- one substitutional Mo at a first-layer Si site on Si/Ti-terminated TiSi2(131) (C54 structure), axes a < b < c: BEEF-vdW on rescaled rev-vdW-DF2 geometries (remark: the same calculation in rev-vdW-DF2 missed its lab check on pure metals) substitution energy of Mo for Si relative to bulk Mo and bulk Si 1.65 eV, E_segr from a like site at 4.6 Å depth to this site (negative if exothermic) -0.04 eV